{"formula": "clean Si(001)-2×1, with its top layer of Ge", "case": "neutral In atom on Si's site, 2.36 nm² cell", "xc": "rev-vdW-DF2//r2SCAN+rVV10", "remark": "r2SCAN+rVV10 missed its lab check; may include the trapping of the dopant's carrier", "energy of the atom in the second layer relative to the ninth layer [eV]": -0.96, "E_seg, 9th → 3rd layer, between dimer rows (negative if favorable) [eV]": -0.49, "E_seg, 9th → 3rd layer, under a dimer row (negative if favorable) [eV]": -0.68, "layer-9-to-layer-4 segregation energy, inter-row position, negative values favour segregation [eV]": -0.37, "ΔE_seg (L9 → L6), <0 favourable [eV]": -0.09}
{"formula": "clean Si(001)-2×1 whose outermost atomic layer is Ge", "case": "neutral Sn atom on Si's site, slab model with a 2.36 nm² lateral cell", "xc": "rev-vdW-DF2//r2SCAN+rVV10", "remark": "r2SCAN+rVV10 missed its lab check", "energy of the atom in the second layer relative to the ninth layer [eV]": -0.44, "E_seg, 9th → 3rd layer, between dimer rows (negative if favorable) [eV]": -0.26, "E_seg, 9th → 3rd layer, under a dimer row (negative if favorable) [eV]": -0.21, "layer-9-to-layer-4 segregation energy, inter-row position, negative values favour segregation [eV]": -0.19, "E(layer 4, under a dimer row) − E(layer 9) [eV]": 0.01, "ΔE_seg (L9 → L6), <0 favourable [eV]": -0.02}